{"formula": "Ga7AlP3As5", "sg": "Cm", "case": "S substituting for P (site 3 of 3), 1 in 6", "xc": "DFT-HSE06", "remark": "doubtful: it includes the strain energy of another functional's geometry", "substitutional energy [eV]": 0.77}
{"formula": "RbLiPdF6", "sg": "P312, trigonal", "case": "(11-20) slab, 10.5 Å film", "xc": "PET-MAD-S 1.6 (machine-learned potential)", "surface formation energy [J m⁻²]": 0.92}
{"formula": "LaInAl", "sg": "Pnma, orthorhombic", "xc": "DFT-HSE06", "formation energy per atom [eV per atom]": -0.58}
{"formula": "Ti5Ru3", "sg": "P4/mmm, tetragonal", "case": "(110) slab, 8.6 Å film", "xc": "SOGGA", "calculated VBM–CBM gap [eV]": 0.00}